[PBEsol] NaAlPO4F (C2/c), Si substituting for P, 1 in 4: cell spin magnetic moment = 1 μ_B, maximum spin magnetic moment on a single atom = 0.208 μ_B